GW (G0W0@PBE) predicts that wurtzite AlP has a computed smallest direct gap of 3.330 eV. Experimentally, AlP (zincblende, F-43m) has a smallest direct gap of 3.63 eV (4 K, optical). DFT (PBEsol) gives CdPbSSe in R3m (on the lattice of MgPbSSe) a computed smallest direct gap of 0.935 eV. HSEsol gives rhombohedral InScO₃ in R3̄ (constrained to the InGaO₃ lattice) a computed smallest direct gap of 5.610 eV. GW (G0W0@PBE) gives tetragonal RbKCl₂ in P4/mmm (uniaxial strain ∥ [001]: -2.4%) a computed smallest direct gap of 7.495 eV. r²SCAN+rVV10 predicts that rhombohedral Sb₂Se₃ (remark: doubtful: the gap is so narrow that the bands may be crossed or inverted) has a computed smallest direct gap of 0.141 eV. Experiment gives Sb2Se3 (orthorhombic, Pnma) a smallest direct gap of 1.17 eV (298 K). r2SCAN meta-GGA gives CuP2 in P21/c (+2.4% uniaxial strain along [010]) a computed smallest direct gap of 0.972 eV. HSEsol gives triclinic Al₁₂P₆As₃BiSb₂ in P1 a computed smallest direct gap of 1.290 eV. HSE06@PBE gives defect chalcopyrite HgGa₂S₄ (+1% biaxial strain parallel to (001)) a computed smallest direct gap of 2.654 eV. In experiments on unstrained HgGa2S4 (thiogallate, I-4), the smallest direct gap is 2.84 eV (300 K, optical). HSE06 hybrid DFT predicts that Sr2BiTaO6 in Pmm2 (on the lattice of Ba2BiTaO6) has a computed smallest direct gap of 3.125 eV. DFT-LDA gives tetragonal CsLaSn₂O₆ in I4̄2m a computed smallest direct gap of 0.967 eV. RPBE gives monoclinic Si₂GeO₆ in C2 a computed smallest direct gap of 5.247 eV. HSE06 hybrid DFT predicts that hexagonal Rb₅CuSe₃ in P6̄2m (+3% (112̄0) biaxial strain, out-of-plane dimension fixed) has a computed smallest direct gap of 1.252 eV. GW (G0W0@PBE) gives rhombohedral BaSrO₂ in R3̄m a computed smallest direct gap of 4.019 eV. HSEsol predicts that MgCd2ZnO4 in P3m1 (-4.5% biaxial strain in the (0001) plane) has a computed smallest direct gap of 1.144 eV. HSEsol predicts that rhombohedral InGaO₃ in R32 has a computed smallest direct gap of 3.431 eV. Experimentally, InGaO3 (β-Ga2O3 type, C2/m) has a band gap of 3.3 eV (approximate). HSE03 gives tetragonal GeO₂ in I4₁/amd a computed smallest direct gap of 5.011 eV. When GeO2 (rutile, P42/mnm) is measured, the optical gap is 5.35 eV (direct-allowed transition).